Calculated properties

Q: What does hybrid DFT (HSE06) give for cubic HfZnCuAl (space group F-43m)?
A: The computed bandgap energy is 0.00 eV.

Q: What does vdW-DF3-opt2 give for Zr2B (space group R-3m)?
A: The cell volume per atom is 16.7 Å³/atom.

Q: What does DFT (r2SCAN) give for hexagonal Sc2SbBi (space group P6_3/mmc) (at 1.5 gigapascals)?
A: The cell volume per atom is 25.9 Å³/atom.

Q: What does DFT (r2SCAN) give for trigonal In3AsSb2 (space group P3m1)?
A: The single-crystal elastic constant C33 is 90.54 GPa, the single-crystal elastic constant C44 is 21.10 GPa, the polycrystalline Poisson's ratio ν (Hill average) is 0.285, the Vickers hardness H_V from an empirical formula is 3.596 GPa, the polycrystalline longitudinal elastic wave velocity v_l is 3.772 km/s and the polycrystalline transverse sound velocity is 2.069 km/s.